[DFT-HSE06] polar orthorhombic zirconia, substitutional Pt impurity at the Zr site: Pt–O nearest-neighbour bond length for charge +2 = 1.83 Å, Pt displacement from the ideal lattice site, charge state +2 = 0.37 Å, Pt–O nearest-neighbour bond length for charge +1 = 1.92 Å, Pt displacement from the ideal lattice site, charge state +1 = 0.36 Å, Pt–O nearest-neighbour bond length for charge 0 = 1.98 Å, Pt displacement from the ideal lattice site, charge state 0 = 0.36 Å